Computed values

HSE06, on the structure from r2SCANh, of the electrons alone, at long wavelengths gives ordered CaSiAs₁.₅P₀.₅ (C2) a n (HSE06) of 2.984 and a birefringence Δn calculated with HSE06 of 0.120.
Measurements on NiO (Fm-3m) find a refractive index of 2.37 (at 670.8 nm) and a size of the birefringence of 0.003 (at 590 nm, thin layer, single antiferromagnetic domain below Néel temperature, optic axis [111], approximate). HSE06, on the structure from r2SCAN+U, of the electrons alone, at long wavelengths gives nickel oxide (Fm3̄m) a n (HSE06) of 2.260 and a birefringence Δn calculated with HSE06 of 0.000.
HSE06, on the structure from r2SCAN, of the electrons alone, at long wavelengths gives ilmenite-type MnSnO3 (R-3) a n (HSE06) of 2.001 and a birefringence Δn calculated with HSE06 of 0.069.
HSE06, on the structure from r2SCAN, of the electrons alone, at long wavelengths predicts that orthorhombic calcium hafnate has a n (HSE06) of 1.965 and a birefringence Δn calculated with HSE06 of 0.014.